AsMnOZn [P4/nmm], neutral As-on-Mn antisite defect (As_Mn), 32-atom cell, from the pure elements / r2SCAN+rVV10 (remark: doubtful: it includes the strain energy of another functional's geometry) / ΔE_f 3.26 eV
Sr3Au2Ge2 [C2/m] / r2SCAN / minimum nearest-neighbour distance 2.554 Å
NTi, Na dopant on a Ti site (Na_Ti), 1 in 27 / HSE06 (remark: doubtful: it includes the strain energy of another functional's geometry) / energy of substitution 3.07 eV
Sr2Pb [Pnma], (001) surface, 5.0 Å film / PBEsol / specific surface energy 0.50 J m⁻²
AsS₂Sc₃ [P-3m1], P dopant on an As site (P_As), 1 in 4 / HSE06 / energy of substitution -0.38 eV
AlN [R3m], neutral N vacancy (site 1 of 5), 70-atom cell / PBEsol / net spin magnetic moment per cell 1 Bohr magnetons / maximum site-projected spin moment 0.059 Bohr magnetons
CsMgI3 [P63/mmc], (10-10) surface, 7.0 Å film / HSE06 / average nearest-neighbor distance 3.103 Å / slab thickness between the outermost nuclei 4.545 Å / minimum nearest-neighbour distance 2.879 Å
wurtzstannite Cu₂Se₄SiZn, B dopant on a Si site (B_Si), 1 in 4 / HSE06 / energy of substitution 1.73 eV
TeZn [R-3m], two-dimensional crystal, 1 layer / rVV10 / conduction-band effective mass 0.08 m₀
AlGa₃NP₃ [Pmm2], Ge dopant on an Al site (Ge_Al), 1 in 4 / LDA (remark: doubtful: it includes the strain energy of another functional's geometry) / energy of substitution 1.71 eV
Rb2MnHgCl6 [R-3] / MACE-MPA-0 (machine-learned potential) (remark: not the ground state; without LO-TO splitting) / highest optical phonon frequency at Γ 252 cm-1
Ag₃S₃Te (001) [P2₁/m], 8.1 Å film / optB88-vdW / WF 5.14 eV